First-principles data

- As4 In2 Mg1 Sn1 (I-42m, tetragonal), free carriers (electrons): r²SCAN + SOC (remark: The undoped crystal's own electrons and holes change the coefficient by 10 μV/K or more up to 10¹⁸ per cm³ at 900 K, and the second set's often at heavier doping and lower temperature too. Those values hang on the gap, and on giving electrons and holes the same relaxation time. r2SCAN usually makes a gap too narrow. HSE06 gives these bands a gap of 0.85 eV) S at carrier concentration 1e+18 cm⁻³ and T = 900 K -261 μV/K, S at carrier concentration 1e+19 cm⁻³ and T = 900 K -132 μV/K